Computed values

Mn2Ni2N (P4/mmm, #123) by r2SCAN => calculated density 7.23 g/cm^3, crystal binding energy relative to isolated atoms 4.40 eV atom⁻¹, DOS(E_F) 0.403 per eV per atom
BaInBi2 (Imm2, #44) by PBE => net magnetic moment μ 0.00 Bohr magnetons per atom
AgBiP2S6 (P-1, #2) by r²SCAN+rVV10 => net magnetic moment μ 0.00 Bohr magnetons per atom
BeP2O4F4 (Cc, #9) by r²SCAN+rVV10 => ΔE_f -2.77 eV atom⁻¹
LiCa10In (I4/mmm, #139) by r2SCAN => net magnetic moment μ 0.00 Bohr magnetons per atom
BaCu2SiP3 (P42/mmc, #131) by r2SCAN => calculated density 4.72 g/cm^3, crystal binding energy relative to isolated atoms 4.07 eV atom⁻¹, DOS(E_F) 0.25 per eV per atom
hexagonal Rb3Sb (P63/mmc, #194) by HISS => calculated HISS band gap 0.82 eV, calculated smallest vertical gap relative to the band gap E_g, both from HISS 0.12 eV [measured: Rb3Sb (cubic): band gap 1.0 eV (p-type)]
Th3NiIr2 (Cmcm, #63), spin-unpolarized by r2SCAN => calculated density 13.71 g/cm^3, crystal binding energy relative to isolated atoms 6.98 eV atom⁻¹, DOS(E_F) 0.563 per eV per atom
TaW2ReB4 (Pmm2, #25) by r2SCAN => calculated density 15.47 g/cm^3, formation energy ΔE_cp relative to the most competing phases 90 meV per atom, crystal binding energy relative to isolated atoms 7.45 eV atom⁻¹, DOS(E_F) 0.42 per eV per atom
Au (Im-3m, #229) by r2SCAN => net magnetic moment μ 0.00 Bohr magnetons per atom
Li3CrN2 (Ibam, #72) by r2SCAN => maximum local magnetic moment 1.19 μ_B, saturation magnetic polarisation J_s 0.00 T, magnitude of the spin polarisation P at the Fermi energy 0.0 %, min(E_non-FM) − E_FM -104 meV per magnetic atom
Na2CaSb2 (P4/mbm, #127) by r²SCAN+rVV10 => ΔE_f -0.61 eV atom⁻¹